| Compound | Space group | Case | Method | Remark | Result |
|---|---|---|---|---|---|
| HfScMg | No. 107 | - | PBEsol | - | elastic stiffness constant C13 47.31 GPa; elastic stiffness constant C33 85.28 GPa; elastic stiffness constant C44 56.22 GPa; direction-averaged ωp 2.818 eV; bare in-plane plasma frequency ωp,ab 3.093 eV; Drude ħω_p (c-axis component) 2.168 eV |
| ZnHgCdTe3 | No. 25 | - | PBEsol0 | - | calculated energy gap 1.6 eV |
| In2AlP2Sb | P-3m1 | - | r²SCAN+rVV10 | doubtful: it includes the strain energy of another functional's geometry | formation enthalpy -0.1 eV per atom |
| Zn3Ca2 | No. 71 | - | PBEsol | - | calculated energy gap 0.0 eV |
| LaEr2In3 | P4/mmm | - | PBEsol | - | electronic density of states near the Fermi level (within about 0.2 eV) 2.897 states/eV per atom; spin polarisation of the electronic states near the Fermi level -77.30 %; largest atomic spin magnetic moment 2.457 μ_B |
| RbAuF6 | R-3 | - | PBEsol | doubtful | electron effective mass m* 4.44 m0 |
| ordered In0.2Al0.8P0.6As0.4 | No. 44 | - | r²SCAN+D4 | - | formation enthalpy -0.6 eV per atom |
| PbGe2Te3 | No. 8 | - | r2SCAN | - | calculated minimum direct band gap 1.067 eV |
| ordered Ta0.5Nb0.5PtZn4 | No. 12 | - | r2SCAN | - | theoretical density 11.14 g/cm³; avg. NN distance rNN 2.623 Å; cell parameter a 8.367 Å; lattice constant b 8.295 Å; lattice constant c 5.513 Å; ∠(a, c) of the conventional cell 112.3 ° |
| AlAuMo | No. 107 | constrained to the NbAuAl lattice | rSCAN | - | electronic density of states near the Fermi level (within about 0.2 eV) 0.869 states/eV per atom; Fermi velocity averaged over the Fermi surface 3.032 10⁵ m/s |
| N2S3O2 | No. 15 | - | r²SCAN+D3(BJ)-ATM | - | calculated energy gap 1.6 eV |
| ScYGe2O7 | No. 5 | under biaxial strain of -2.4% in the (001) plane | HSE06 | - | lowest optical phonon frequency at Γ (imaginary shown as negative) 74.76 cm^-1 |